1. tetragonal (P42/nmc) ZrO2 with Dy on 6.25% of the cation sites and compensating vacancies on 1.56% of the O sites, stress-free, one quasi-random Zr30Dy2O63 cell: HSE06 (remark: not checked against measurements; 4f levels left out) theoretical band gap (counting any defect levels) 5.7 eV
2. cation-anion co-doped m-HfO2 (P21/c), Nb on 12.5% of cation sites, N on 6.25% of anion sites, fully relaxed, single Hf28Nb4O60N4 SQS: HSE06 on r2SCAN+rVV10 geometries (remark: not checked against measurements) theoretical band gap (counting any defect levels) 4.1 eV
3. polar orthorhombic (Pca21) Hf0.5Zr0.5O2 with Ce on 6.25% of the cation sites, (111) film at -1% biaxial strain, one quasi-random Hf15Zr15Ce2O64 cell: PBEsol (remark: not checked against measurements) theoretical band gap (counting any defect levels) 2.1 eV
4. polar orthorhombic (Pca21) HfO2 with Er on 6.25% of the cation sites and compensating vacancies on 1.56% of the O sites, fully relaxed, single Hf30Er2O63 SQS: r2SCAN (remark: not checked against measurements; 4f levels left out) theoretical band gap (counting any defect levels) 3.9 eV